First-principles data

Calculations on a neutral vacant Sb site in AuK2Sb in Cmcm (32-atom cell, from the pure elements) with r2SCAN (remark: doubtful) yield a formation energy of 2.93 eV.
With r2SCAN, we obtain for a neutral vacant In site (site 3 of 3) in Ga3In3AsSb5 in P3m1 (36-atom cell, from the pure elements) a formation energy of 2.10 eV.
With MS-B86bl, we obtain for a neutral Ir antisite on the Co site in CoIrScB2 in I-4m2 (25-atom cell, from the pure elements) (remark: doubtful: it includes the strain energy of another functional's geometry) a formation energy of -0.01 eV.
Calculations on a neutral vacant Al site (site 1 of 2) in Al4Ru5Ta in P-1 (30-atom cell, from the pure elements) with PBEsol yield a formation energy of 4.82 eV.
With SCAN+rVV10, we obtain for a neutral vacant Al site (next to 3 As and 1 Sb) in AlGa2As2Sb in Pm (24-atom cell, from the pure elements) (remark: doubtful: it includes the strain energy of another functional's geometry) a formation energy of 3.25 eV.
With LDA, we obtain for a neutral Ar interstitial defect in SnLa2I2 in P-3m1 (35-atom cell, from the pure elements) (remark: doubtful: it includes the strain energy of another functional's geometry) a formation energy of 0.39 eV.
Calculations on a neutral vacant Fe site (next to 6 Fe and 2 Rh) in RhFe7 in Im-3m (32-atom cell, Rh-rich) with OFR2 (remark: doubtful: it includes the strain energy of another functional's geometry) yield a formation energy of 2.29 eV.
Calculations on a neutral vacant Cu site (site 3 of 3) in Al8Cu3Ru in C222 (36-atom cell, from the pure elements) with vdW-DF-cx (remark: doubtful: it includes the strain energy of another functional's geometry) yield a formation energy of 1.22 eV.